Computed values

At the r2SCAN level, cubic CdZn3Se4 (P-43m, cubic) shows an elastic constant (C11) of 81.8 GPa, an elastic constant (C12) of 51.2 GPa and an elastic constant (C44) of 34.1 GPa.